one V atom on free-standing pristine monolayer 1H-NbS2, where it lands by rev-vdW-DF2 -> net Bader charge of V 1.09 e, Hirshfeld-partitioned spin magnetization on V 0.00 Bohr magnetons, total magnetisation 0 Bohr magnetons, closest V–S distance 2.17 Å, closest V–Nb distance 2.87 Å
Cl atom transfer from adsorbed SiCl2 to the Si-terminated NbSi2(10-12) surface, leaving SiCl* by harmonic transition-state theory on r2SCAN+rVV10//rev-vdW-DF2 (remark: the same calculation in rev-vdW-DF2 missed its lab check on barriers) -> log10(k_f/s⁻¹) at 200 °C 9.2, log10(k_f/s⁻¹) at 300 °C 9.8, log10(k_f/s⁻¹) at 400 °C 10.2, log10 of the reverse rate constant in s⁻¹ at 300 °C, per site at unit coverages 2.0, log10 of the reactive uptake coefficient per gas-surface collision at T = 300 °C 0.0
gas-phase dissociative ionization e⁻ + TaF4(OSiMe3) → TaF4 + OSiMe3⁺ (rearranged) + 2 e⁻ by PBE0-D3(BJ)//ωB97X-D3(BJ) (remark: not checked against measurements) -> thermodynamic energy threshold E_thr at 0 K 11.38 eV
SnEt4 adsorbed on hydroxylated α-Al2O3(0001), with 15.3 bridging OH per nm², coverage 0.73 per nm², intact by ωB97M-V//r2SCAN+rVV10 (remark: not checked against measurements) -> ΔE_ads (negative means binding) -0.84 eV
reaction 1/2 Co2(CO)8(g) + 2/3 Si3H8(g) → CoSi2(s) + 4 CO(g) + 8/3 H2(g) by optB88-vdW//rev-vdW-DF2 (remark: this method missed its lab check, putting depositions too far uphill) -> ZPE-uncorrected reaction energy (electronic energies only) 1.53 eV, Gibbs free energy change at 200 °C for gaseous reactants and products each at 1 bar -2.07 eV, Gibbs free energy change at 300 °C for gaseous reactants and products each at 1 bar -2.75 eV, Gibbs free energy change at 400 °C for gaseous reactants and products each at 1 bar -3.42 eV
alpha-quartz SiO2 (P3221), S on O's site next to interstitial O, charge 0, atom: O with 1 Si at 1.63 Å and 1 S at 1.69 Å, 1.7 Å from the defect by r2SCAN ΔSCF (remark: such values missed their lab check) -> O 1s binding energy shift with respect to the pristine bulk -0.06 eV, initial-state contribution to the O 1s core-level shift relative to the perfect crystal 0.58 eV, final-state contribution to the O 1s core-level shift relative to the perfect crystal -0.64 eV
bare NiAl(110), surface Al atom (bonded to 6 Ni and 2 Al, and to F of the adsorbate; 0.2 Å above the adsorbate-free surface's top heavy atom; one of 2 alike) beside intact adsorbed TiF4, coverage 1.08 per nm² by r2SCAN on r2SCAN+rVV10 geometries -> ground-state q_Bader(Al) 1.81 e, QTAIM charge of Al in the presence of the core hole, including the hole's charge 0.46 e, range of initial-state Al 2p3/2 core-level shifts among like atoms (max − min) 0.13 eV
gaseous BF(OH)2, name: fluorodihydroxyborane by binary-encounter-Bethe (BEB) theory on Hartree-Fock orbitals with an ωB97M-V threshold (remark: not checked against measurements) -> 200 eV total electron ionisation (EI) cross-section 5.08 Å², 500 eV total electron ionisation (EI) cross-section 3.29 Å², 1000 eV total electron ionisation (EI) cross-section 2.07 Å²
CH3 on RhAl(110) with mixed Al/Rh termination, 1.01 nm² cell by optB88-vdW//rev-vdW-DF2 (remark: not checked against measurements) -> mean adsorption energy (per adsorbate, negative for favorable adsorption) at a surface density of 9.9 nm⁻² -1.56 eV, mean adsorption energy (per adsorbate, negative for favorable adsorption) at a surface density of 10.9 nm⁻² -1.37 eV
rock salt Al0.67Sc0.33N with In on 8.33% of the cation sites, stress-free, one quasi-random Al28Sc16In4N48 cell by LDA (remark: the same calculation in r2SCAN+rVV10 missed its lab check) -> ΔE relative to wurtzite 61.9 meV per formula unit
a free-standing (111) film of 2 cation layers cut from monoclinic (P21/c) HfO2, in-plane lattice relaxed, with areas as cut, bare by HSE06 on r2SCAN+rVV10 geometries (remark: not checked against measurements; the film left that phase as it relaxed, and what it became depends on the search; the k-mesh can miss a band edge) -> two-surface average ionization energy (IE) 8.54 eV, average electron affinity (EA) of the top and bottom surfaces 2.17 eV, calculated band gap (counting any surface states) 6.4 eV
Ta(110) (clean surface), C atom (in C2H5S; bonded to 3 H and C) of reacted EtSH (split into C2H5S (on Ta) and H (on Ta)), coverage 0.81 per nm² by r2SCAN ΔSCF on r2SCAN+rVV10 geometries (remark: its lab check passed, but had no case like this; other products may be lower) -> C 1s core-level binding energy relative to E_F (calibrated against one experimental peak) 285.13 eV